formula & space group & system & theory & remark & heat of formation [eV atom⁻¹] \\
\hline
Fr5Br2I3 & C2/m, #12 & - & HSE & - & -1.77 \\
HgLiRbF6 & P312, #149 & - & GGA-PBEsol & - & -1.79 \\
PtTa & Cmcm, #63 & - & GGA-PBEsol & - & -0.57 \\
Al3Co2Fe & P4/mmm, #123 & - & GGA-PBEsol & - & -0.54 \\
PbSnBe2PAs3 & P1, #1 & - & r²SCAN & - & -0.19 \\
AgLaSeTe & P2_1/c, #14 & - & HSE & - & -1.42 \\
Al15Ag2NiTi3 & Cm, #8 & - & r2SCAN+rVV10 & - & -0.11 \\
AlGaSb2 & Pca2_1, #29 & - & PET-OMat-S (machine-learned potential) & - & -0.04 \\
LaTlI & P-3m1 & - & SevenNet-0+D3(BJ) (machine-learned potential) & - & -1.06 \\
Al5P2As3 & C2, #5 & - & BEEF-vdW & doubtful: it includes the strain energy of another functional's geometry & -0.54 \\
Sr8AsP5 & I-4 & - & r²SCAN & - & -1.24 \\
Cu3Au2Pt2 & P-1, #2 & - & GGA-PBEsol & doubtful: it relaxed to a cell whose proportions differ from the given one's by over 8% & -0.05 \\
AsTe2 & C2/m & - & HSE & doubtful: it includes the strain energy of another functional's geometry & 0.04 \\
MgBaPF & P4/nmm, #129 & - & PET-MAD-S 1.6 (machine-learned potential) & - & -2.33 \\
MoMgO4 & C2/c, #15 & sheet, 1 layer & r2SCAN+D3(BJ)-ATM & - & -2.42 \\
CaBa2S3 & Immm, #71 & - & HSE & - & -2.24 \\
W2Ta & P6_3/mmc, #194 & - & HSE & - & 0.08 \\
Zr2TiRe8Al & P3m1 & - & MACE-MPA-0 (machine-learned potential) & - & -0.22 \\
SnGeSe4 & C2/c, #15 & sheet, 1 layer & r²SCAN & doubtful: it includes the strain energy of another functional's geometry & -0.26 \\
Pb6PtNiSrBa & Amm2, #38 & - & SCAN & doubtful: it includes the strain energy of another functional's geometry & -0.48 \\
IrGe2 & Fm-3m, #225 & - & LDA & doubtful: it includes the strain energy of another functional's geometry & -0.25 \\
Ga6AuLa & P4/mmm, #123 & - & LDA & doubtful: it includes the strain energy of another functional's geometry & -0.46 \\
AuCd2GaO4 & Aem2 & - & TPSS & doubtful: it includes the strain energy of another functional's geometry & -0.91 \\
Pt2SSe2Te & P2_1, #4 & - & r²SCAN & doubtful: it includes the strain energy of another functional's geometry & -0.32 \\